First-principles data

Q: What does PET-OMAD-S (machine-learned potential) give for Ru3Rh (Cmcm)?
A: The formation energy per atom is 0.0 eV/atom.

Q: What does LDA give for thortveitite-type indium digermanate (C2/m) (remark: doubtful: it includes the strain energy of another functional's geometry)?
A: The formation energy per atom is -1.9 eV/atom.